First-principles data

A neutral Sc-on-Au antisite (next to 3 Au, 12 Ni and 1 Sc) in Au$_{3}$Ni$_{8}$Sc [No. 160] (36-atom cell) was studied in GGA-PBEsol (remark: doubtful: the average over energy may be far from the value at the Fermi level itself, and can even change the other way), where its density of states within about 0.4 eV of the Fermi level equals 1.040 states/eV per atom.